Calculated properties

- Si substituting for W at the (114)[1-10] symmetric tilt grain boundary in C11b WSi2, substituting on the most compressed W site, one antisite atom per 0.82 nm²: DFT-r2SCAN (remark: not checked against measurements) segregation energy E_seg (zero: solute substituting in bulk WSi2, negative: bound) -1.09 eV